Compound, Case, Theory, Remark, ⁶⁷Zn C_Q [MHz]
reduced-density amorphous InGaZnO4 (ρ = 4.75 g cm⁻³), "Zn atom (bonded to 4 O at 1.92 to 2.01 Å), undefected host, quenched structure no. 1", r²SCAN with semicore states, such values missed their lab check; a learned potential made the glass, 18.3